First-principles data

1. clean TiN (100) facet, butanoic acid adsorbed, 1.16 nm² periodic slab model: r2SCAN+rVV10 (remark: not checked against measurements) molecular adsorption energy (negative if bound) -1.34 eV
2. amorphous SiO2 with 4.1 OH per nm², tricarbonyl(trimethylenemethane)ruthenium adsorbed on a full inhibitor layer of trimethoxy(phenyl)silane (bound by SiPh(OMe)3 + H* → SiC8H11O2* + CH4O; 2.1 per nm²), less one molecule per cell,, 1.45 nm² cell: ωB97M-V//r2SCAN+rVV10 (remark: not checked against measurements; one patch of a glass that a learned potential made; the reference layer relaxed to a lower form; the slab has a lower form) molecular adsorption energy (negative if bound) -0.83 eV
3. native cobalt oxide, modelled as wurtzite CoO(0001) with 5.7 bridging OH/nm², HfCl4 adsorbed on a full inhibitor layer of acetic acid (bound by AcOH + OH* → C2H3O2* + H2O; 5.7 per nm²), less one molecule per cell,, 1.40 nm² periodic slab model: HSE06-D3(BJ)//r2SCAN+rVV10 (remark: not checked against measurements; includes a rearrangement of the surface) molecular adsorption energy (negative if bound) -2.21 eV
4. hydroxylated m-ZrO$_2$(-111) surface (4.5 bridging OH/nm²), MoO2Cl2 adsorbed on a full inhibitor layer of acetic acid (bound by AcOH + OH* → C2H3O2* + H2O; 4.5 per nm²), 1.33 nm² periodic slab model: rev-vdW-DF2//r2SCAN+rVV10 (remark: not checked against measurements; includes a rearrangement of the surface) molecular adsorption energy (negative if bound) -1.36 eV
5. a-TiO$_2$ with an OH site density of 4.1 sites/nm², bis(ethylcyclopentadienyl)ruthenium adsorbed on a full inhibitor layer of pyridine (bound by pyridine + H* → C5H6N*; 1.4 per nm²), 1.46 nm² periodic slab model: optB88-vdW//r2SCAN+rVV10 (remark: not checked against measurements; one patch of a glass that a learned potential made; the reference layer relaxed to a lower form) molecular adsorption energy (negative if bound) -1.20 eV
6. amorphous WO$_3$ with an OH density of 4.1 nm⁻², as a model of native W oxide, HfI4 adsorbed, 1.46 nm² periodic slab model: HSE06-D3(BJ)//r2SCAN+rVV10 (remark: not checked against measurements; one patch of a glass that a learned potential made) molecular adsorption energy (negative if bound) -1.66 eV
7. a-HfO$_2$ with an OH site density of 6.7 sites/nm², HfCl4 adsorbed on a full inhibitor layer of iodoethane (bound by EtI → C2H5* + I*; 1.7 per nm²), 1.19 nm² periodic slab model: ωB97M-V//r2SCAN+rVV10 (remark: not checked against measurements; includes a rearrangement of the surface; one patch of a glass that a learned potential made) molecular adsorption energy (negative if bound) -1.90 eV
8. a-Si$_2$N$_2$O with mixed termination (1.7 NH$_2$ + 3.4 OH + 3.4 NH per nm²), MoO2Cl2 adsorbed on a full inhibitor layer of (dimethylamino)trimethylsilane (bound by SiMe3(NMe2) + H* → SiC3H9* + C2H7N; 2.5 per nm²), less one molecule per cell,, 1.18 nm² periodic slab model: rev-vdW-DF2//r2SCAN+rVV10 (remark: not checked against measurements; one patch of a glass that a learned potential made; the slab has a lower form) molecular adsorption energy (negative if bound) -0.89 eV
9. a-InGaZnO$_4$ with an OH site density of 6.9 sites/nm², tetrakis(dimethylamido)hafnium adsorbed on a full inhibitor layer of butanethiol (bound by BuSH + OH* → C4H9S* + H2O; 5.2 per nm²), 1.16 nm² periodic slab model: optB88-vdW//r2SCAN+rVV10 (remark: not checked against measurements; one patch of a glass that a learned potential made; the slab has a lower form) molecular adsorption energy (negative if bound) -1.03 eV
10. bare Co(0001), butanethiol adsorbed, 0.84 nm² cell: RPBE//r2SCAN+rVV10 (remark: not checked against measurements) molecular adsorption energy (negative if bound) -0.18 eV
11. amorphous Si3N4 with 4.3 NH2 and 4.3 NH per nm², Co(CO)3(NO) adsorbed, 1.16 nm² cell: ωB97M-V//r2SCAN+rVV10 (remark: not checked against measurements; its electronic state is in doubt; one patch of a glass that a learned potential made; the reference surface relaxed to a lower form; the slab has a lower form) molecular adsorption energy (negative if bound) -0.59 eV
12. amorphous Al2O3 with 7.2 OH per nm², H2 adsorbed on a full inhibitor layer of methanethiol (bound by MeSH + OH* → CH3S* + H2O; 4.5 per nm²), 1.11 nm² cell: rev-vdW-DF2//r2SCAN+rVV10 (remark: r2SCAN+rVV10 missed its lab check on layers' densities and losses; one patch of a glass that a learned potential made; the slab has a lower form) molecular adsorption energy (negative if bound) -0.10 eV
13. clean Cu(111), (diisopropylamino)silane adsorbed on a full inhibitor layer of aniline (bound by aniline → C6H6N* + ½ H2; 5.4 per nm²), 1.48 nm² periodic slab model: rev-vdW-DF2//r2SCAN+rVV10 (remark: not checked against measurements) molecular adsorption energy (negative if bound) -0.40 eV
14. unpassivated, adsorbate-free p(2x2) Si(100) with asymmetric surface dimers, Si2H6 adsorbed, 1.18 nm² periodic slab model: optB88-vdW//r2SCAN+rVV10 (remark: not checked against measurements) molecular adsorption energy (negative if bound) -0.68 eV
15. bare Ru(0001), bis(ethylcyclopentadienyl)ruthenium adsorbed on a full inhibitor layer of methanesulfonic acid (bound by MeSO3H → CH3SO3* + ½ H2; 5.7 per nm²), 1.57 nm² cell: r2SCAN+rVV10 (remark: not checked against measurements; the reference layer relaxed to a lower form) molecular adsorption energy (negative if bound) -0.84 eV
16. bare W(110), WOCl4 adsorbed on a full inhibitor layer of butanethiol (bound by BuSH → C4H9* + S* + ½ H2; 2.7 per nm²), less one molecule per cell,, 1.48 nm² cell: r2SCAN+rVV10 (remark: not checked against measurements) molecular adsorption energy (negative if bound) -3.96 eV
17. bare tetragonal W2N(001), of the β-Mo2N type, RuO4 adsorbed, 1.46 nm² periodic slab model: optB88-vdW//r2SCAN+rVV10 (remark: not checked against measurements; its electronic state is in doubt; the slab has a lower form) molecular adsorption energy (negative if bound) -10.25 eV
18. Mo(110), with half a layer of O in threefold hollows (2×1), aniline adsorbed, 1.12 nm² cell: RPBE//r2SCAN+rVV10 (remark: not checked against measurements) molecular adsorption energy (negative if bound) 0.07 eV
19. clean NiSi(010) (Pnma setting, b the shortest axis), MoCl5 adsorbed on a full inhibitor layer of aniline (bound by aniline → C6H6N* + H*; 2.7 per nm²), 1.13 nm² periodic slab model: optB88-vdW//r2SCAN+rVV10 (remark: not checked against measurements; the slab has a lower form) molecular adsorption energy (negative if bound) -2.31 eV